Computed values

We ran LAK on r2SCAN geometries on a Zn atom (bonded to 4 O; 3.15 Å from the defect) at interstitial H (charge -1; as H on metal; nearest metals Zn at 1.7 Å, Zn at 1.8 Å, Ga at 3.0 Å, Ga at 3.0 Å and Zn at 3.2 Å) in amorphous form of InGaZnO4 (remark: such values missed their lab check; a learned potential made the glass; usually not the lowest form at this charge) and found that its ⁶⁷Zn quadrupolar coupling constant C_Q is 16.0 MHz. We ran rev-vdW-DF2 on the reaction CCHCHCHC* → CCHCHCC* + H* on Al/Ir-terminated IrAl(110) (remark: not checked against measurements) and found that its ΔE of reaction with adsorbates at infinite separation is 0.66 eV. We ran detailed balance with unit sticking on rev-vdW-DF2 on Al(hfac)(CH3)2 adsorbed on Cu(111) (hfac: hexafluoroacetylacetonate) (remark: this method missed its lab check on binding energies) and found that its common logarithm of the desorption rate coefficient k_des in s⁻¹ at 200 °C is 11.8, its common logarithm of the desorption rate coefficient k_des in s⁻¹ at 300 °C is 12.7 and its common logarithm of the desorption rate coefficient k_des in s⁻¹ at 400 °C is 13.4. When Rh-on-Rh(111) thermal ALD (CpRh(cod) → O3 → H2) (doses: 10 Pa for 2 s then 100 Pa for 10 s then 100 Pa for 10 s, with 5 s purges, cod: 1,5-cyclooctadiene) is calculated with a mean-field microkinetic model on optB88-vdW//rev-vdW-DF2 (worse than guessing on published processes) (remark: this model missed its lab check; the model has no sink for the precursor's carbon, so any that stays limits growth; no sign that the precursor is stable), the upper temperature limit of the ALD window (scanned from 50 to 400 °C) is 400 °C. We ran r2SCAN on an O atom (bonded to 1 Ga and 3 Zn; 3.40 Å from the defect) at interstitial H (charge +1; as a hydroxyl; nearest metals Zn at 2.4 Å, In at 2.7 Å, In at 2.7 Å, In at 2.7 Å and Ga at 3.4 Å) in amorphous mixed oxide of indium, gallium and zinc in the atomic proportions 3:1:2 (remark: such values missed their lab check; a learned potential made the glass) and found that its C_Q(¹⁷O) is -0.83 MHz and its EFG tensor asymmetry is 0.76. When an O atom (bonded to 4 Zn; 3.12 Å from the defect) at interstitial H (charge +1; as a hydroxyl; nearest metals Zn at 2.6 Å, In at 2.7 Å, In at 2.7 Å, In at 2.9 Å and Zn at 2.9 Å) in amorphous mixed oxide of indium, gallium and zinc in the atomic proportions 5:1:6 is calculated with r2SCAN (remark: such values missed their lab check; a learned potential made the glass), the C_Q(¹⁷O) is 2.69 MHz and the EFG tensor asymmetry is 0.89. We ran scalar-relativistic ωB97M-V on a pair of neutral Li and Zr atoms in vacuum (lowest electronic state found, relative to the separate atoms) (remark: not checked against measurements) and found that its two-body interaction energy at 1.4 Å separation is 5.633 eV, its two-body interaction energy at 1.5 Å separation is 3.887 eV, its two-body interaction energy at 1.6 Å separation is 2.767 eV, its two-body interaction energy at 1.8 Å separation is 1.455 eV, its two-body interaction energy at 2 Å separation is 0.376 eV and its two-body interaction energy at 2.2 Å separation is -0.238 eV. When the vapor-phase elimination of atomic H from SiH2(NCO) to give SiH(NCO) is calculated with r2SCAN-D4//ωB97X-D3(BJ) (remark: not checked against measurements), the ΔE_diss(0 K) is 2.76 eV.